The N$_\text{O}$-S$_\text{O}$ complex in zincite (ZnO) (charge +2, spin 1/2, about C1 symmetry, nucleus: O with 4 Zn at 1.96 to 1.99 Å, 3.05 Å from the atom with the most spin) was studied in DD-PBE0 on HSE06 geometries, where its isotropic ¹⁷O hyperfine constant A$_{iso}$ equals -6.80 MHz, its ¹⁷O anisotropic hfi parameter (A∥ − a)/2 equals -4.22 MHz, its nuclear quadrupole coupling constant of ¹⁷O equals -0.39 MHz and its spin-up minus spin-down electron count in the atom's Voronoi cell equals 0.024 electrons.

the gas-phase ligand exchange Sc(Me-amd)Cp2 + BH3 → ScHCp2 + BH2N(C(CH3)(NCH3))(CH3) (Me-amd: N,N'-dimethylacetamidinate) was studied in transition-state theory with Eckart tunneling on ωB97M-V//ωB97X-D3(BJ) (remark: not checked against measurements; the pair may be trapped as a complex), where its log10 of the bimolecular rate constant in cm³/(molecule·s) at 100 °C (high-pressure limit) equals -21.5, its log10 of the bimolecular rate constant in cm³/(molecule·s) at 200 °C (high-pressure limit) equals -20.1, its log10 of the bimolecular rate constant in cm³/(molecule·s) at 300 °C (high-pressure limit) equals -19.1 and its log10 of the bimolecular rate constant in cm³/(molecule·s) at 400 °C (high-pressure limit) equals -18.4.

Re on Sn's site in rutile SnO2 (P42/mnm) (net spin 0 μB at charge +3 and 1 μB at charge +2) was studied in hybrid DFT (HSE06) (remark: such values missed their lab check), where its 0 K emission peak width (FWHM) for capture of a CBM electron by the +3 charge state equals 0.49 eV.

the TS2 structure for aqueous-phase Al–N scission of AlF$_{2}$(H$_{2}$O)-NHAl(OH)$_{2}$(H$_{2}$O) (a molecular model of AlN) by the HF$_{2}$⁻ anion (3 further explicit waters, etchant at 1 mol/L, a path on which the metal first binds the new group; at this point: Al-F forms) was studied in ωB97M-V/SMD//B3LYP-D4, where its WBI(Al–N_leaving) equals 0.40, its net atomic charge of the aluminum centre from intrinsic atomic orbitals equals 1.53 e, its leaving N atom charge (IAO) equals -1.05 e and its WBI(Al–F, forming) equals 0.10.